Computed values

At the GAM level, tetragonal magnesium indium selenide (I-42m, No. 121) (remark: without LO-TO splitting) shows an ω_max(Γ) of 250 cm^-1. According to rigid-ion Morse (force field), orthorhombic GeO5Sc2 (Cmc21, No. 36) (remark: doubtful: the cell is unstable against strain in DFT) has a bulk modulus of 162 GPa.